DFT results

F-terminated m-HfO2(-111) (18.3 F nm⁻²), surface Hf atom (bonded to 3 O and 3 F, and to Cl of the adsorbate; 2.2 Å below the adsorbate-free surface's top heavy atom) beside intact adsorbed SiMe3Cl, coverage 0.76 × 10¹⁴ cm⁻² | r²SCAN ΔSCF on r²SCAN+rVV10 geometries (remark: its lab check passed, but had no case like this; the surface is metastable, as it has a lower form; a bond of the surface opens; less sure for a transition metal in a compound) | Hf 4f7/2 binding energy shift relative to the substrate peak 0.86 eV | Hf 4f7/2 core-level shift excluding final-state screening, relative to the same line of the substrate 0.71 eV | Hf 4f7/2 final-state shift vs. the substrate line 0.15 eV